Calculated properties

compound & case & functional & remark & molecular adsorption energy (negative if bound) [eV] \\
\hline
pristine W(110) & tris(tert-butoxy)(hydroxy)silane adsorbed on a full inhibitor layer of butanethiol (bound by BuSH → C4H9S* + ½ H2; 6.1 per nm²), less one molecule per cell,, 1.48 nm² supercell & optB88-vdW//r2SCAN+rVV10 & not checked against measurements; the reference layer relaxed to a lower form & -1.01 \\
TiN (100), bare & MoCl5 adsorbed on a full inhibitor layer of acetone (bound by acetone → C3H5O* + ½ H2; 3.4 per nm²), less one molecule per cell,, 1.78 nm² supercell & optB88-vdW//r2SCAN+rVV10 & not checked against measurements & -3.80 \\
pristine Cu(111) & bis(acetylacetonato)dicarbonylruthenium adsorbed on a full inhibitor layer of butanethiol (bound by BuSH → C4H9S* + ½ H2; 6.1 per nm²), 1.48 nm² supercell & r2SCAN+rVV10 & not checked against measurements & -0.40 \\
amorphous HfO2 with 6.7 OH per 100 Å² of surface & tris(acetylacetonato)ruthenium adsorbed, 2.39 nm² supercell & r2SCAN+rVV10 & not checked against measurements; one patch of a glass that a learned potential made & -1.56 \\
α-cristobalite SiO2(101) with 4.9 NH2 per nm² & Mo(CO)6 adsorbed, 1.63 nm² cell & ωB97M-V//r2SCAN+rVV10 & not checked against measurements; the slab has a lower form; the surface is metastable, as it has a lower form & -0.53 \\
pristine Ru(0001) & H2O adsorbed on a full inhibitor layer of octylphosphonic acid (bound by OctPO3H2 → PC8H18O3* + ½ H2; 5.7 per nm²), 1.57 nm² supercell & rev-vdW-DF2//r2SCAN+rVV10 & r2SCAN+rVV10 missed its lab check on layers' densities and losses; includes a rearrangement of the surface & -0.96 \\